tin telluride (100)/Sr₃GeO (010) heterointerface | r²SCAN+rVV10 with HSE06 band edges | VBM of SnTe relative to Sr₃GeO: -0.233 eV | CBM of SnTe relative to Sr₃GeO: -0.636 eV
lanthanum oxychloride (001)/titanium dioxide (100) (P4₂/mnm) heterointerface | r²SCAN+rVV10 with HSE06 band edges | VBM of LaOCl relative to TiO₂: 0.225 eV | CBM of LaOCl relative to TiO₂: 2.45 eV